Computed values

crystal & space group & case & theory & remark & result \\
\hline
tetragonal Ag$_5$PO$_4$Se & P4/nmm & Sb replacing P, substituted fraction x = 1/4 & LDA & doubtful: it includes the strain energy of another functional's geometry & energy of substitution 5.3 eV \\
rhombohedral AlB$_4$P$_3$As$_2$ & R3m & neutral antisite Al on the B sublattice (site 4 of 4), 70-atom host supercell & HSE06 & - & theoretical largest energy gap near the Fermi level 1.040 eV; theoretical energy gap between occupied and unoccupied states 1.040 eV \\
Sc$_2$PTe$_2$ & - & Cl replacing Te in a sheet, doped with 4.17% chlorine & r2SCAN & - & electronic density of states near the Fermi level (within about 0.4 eV) 0.292 states/eV per atom \\
MgYSc2Cu4 & R-3m & Ag substituting for Cu (11-fold site), 1 in 16 & PBEsol & - & electronic density of states near the Fermi level (within about 0.4 eV) 0.672 states/eV per atom \\
Mn4FePtNi4 & - & (110) film, about 9 Å thick (on the ordered crystal's own axes) & HSE06 & - & net magnetization 2.4 μB/atom \\
tetragonal HfZrAg$_2$ & P4mm & - & SevenNet-0 (machine-learned potential) & - & G$_{Hill}$ 29.88 GPa; E$_{Hill}$ 81.84 GPa; C$_{11}$ 119.0 GPa; C$_{12}$ 92.22 GPa; C$_{13}$ 95.53 GPa; C$_{33}$ 139.3 GPa \\
tetragonal VNi & P4/mmm & - & r2SCAN & - & formation energy from the elements -0.2 eV atom⁻¹ \\
SnZrNb2S8 & P2/m & neutral Sn-on-Nb antisite (site 2 of 2), 24-atom cell, from the pure elements & r2SCAN+D3(BJ) & - & ΔE$_f$ 2.0 eV \\
orthorhombic Ti$_3$CoIr$_2$Rh$_3$Al$_3$ & Imm2 & - & optB88-vdW & doubtful: it includes the strain energy of another functional's geometry & formation energy from the elements -0.9 eV atom⁻¹ \\
triclinic PdAu$_2$Sn$_4$ & P$\bar{1}$ & - & LDA & - & electronic density of states near the Fermi level (within about 0.4 eV) 0.361 states/eV per atom \\
orthorhombic In$_5$Al & Fmmm & neutral In vacancy (10-fold site), indium-rich, 24 atoms/cell & r2SCAN & doubtful & ΔE$_f$ 0.2 eV \\
La4Ni3Sb8 & P-4m2 & neutral La vacancy (13-fold site), 30-atom cell & PBEsol+DMFT & - & largest long-lived d-shell local moment in the paramagnetic state 0.062 μB; largest instantaneous d-electron local moment 0.976 μB \\
cubic VRh$_3$ & Pm$\bar{3}$m & Si replacing Rh, substituted fraction x = 1/24 & r2SCAN & - & electronic density of states near the Fermi level (within about 0.4 eV) 0.707 states/eV per atom \\
monoclinic Al$_6$P$_5$Sb & C2 & - & PBEsol & without LO-TO splitting & maximum zone-center phonon frequency (no LO-TO splitting) 430 cm-1 \\
tetragonal ZrTi$_2$Nb$_2$N$_5$ & I4mm & C replacing N (next to 5 Ti and 1 Zr), substituted fraction x = 1/25 & HSE06 & - & electronic density of states near the Fermi level (within about 0.4 eV) 0.304 states/eV per atom \\
SrLaCo & Cmcm & - & vdW-DF2 & doubtful: it relaxed to a cell whose proportions differ from the given one's by over 8% & cell volume per atom 33 Å³/atom \\